Calculated properties

formula & symmetry & functional & result \\
\hline
cubic La-Mg-Al compound La$_{2}$MgAl & #225 & r2SCAN meta-GGA & La 5d orbital occupancy per atom 2.5; E$_{F}$-referenced center of mass of the occupied La 5d partial DOS -1.38 eV; La 4f orbital occupancy per atom 0.1; E$_{F}$-referenced center of mass of the occupied La 4f partial DOS -0.80 eV; Al 3p orbital occupancy per atom 2.3; E$_{F}$-referenced center of mass of the occupied Al 3p partial DOS -1.27 eV \\
tetragonal Sc-Pt-In compound Sc$_{5}$Pt$_{4}$In & #123 & r2SCAN meta-GGA & ħω_p 5.53 eV; Fermi velocity v$_{F}$ (rms) 6.30 ×10⁵ m/s; ρ$_{0}$ × λ 10.7 ×10⁻¹⁶ Ω m²; smallest intraband plasma frequency 4.35 eV; max. plasma freq. 6.03 eV; resistivity × MFP along the best axis 9.26 ×10⁻¹⁶ Ω m² \\